First-principles data

| Compound | Symmetry | Method | Result |
|---|---|---|---|
| Ba2MnPtO6 | #164 | r2SCAN+U | largest sphere-integrated spin magnetic moment 2.59 μB |
| ScPuO3 | #62 | r2SCAN+U | largest sphere-integrated spin magnetic moment 4.38 μB; ΔE (lowest non-altermagnetic order minus lowest altermagnetic order) -1.3 meV per magnetic atom |
| CoFeP2O7 | #1 | r2SCAN+U | largest sphere-integrated spin magnetic moment 3.45 μB |
| MnZnB | #63 | r2SCAN | largest sphere-integrated spin magnetic moment 2.89 μB |
| CsFe2As2 | #139 | r2SCAN | largest sphere-integrated spin magnetic moment 2.97 μB |
| SrRhRuO6 | #149 | r2SCAN | largest sphere-integrated spin magnetic moment 1.15 μB |
| Ca2CoC | I-42d | r2SCAN | largest sphere-integrated spin magnetic moment 1.07 μB |
| RbSr2PuO5 | Immm | r2SCAN+U | largest sphere-integrated spin magnetic moment 2.77 μB |